CaAuIn5 [P4/mmm] | DFT (r2SCAN) | CIELAB lightness L* 88 | CIE 1976 a* coordinate -1 | color parameter b* 4 | chroma (C*$_{ab}$) 4
BaAu4As2 [C2/m] | r2SCAN+rVV10 | CIELAB lightness L* 76 | CIE 1976 a* coordinate -4 | color parameter b* 2 | chroma (C*$_{ab}$) 4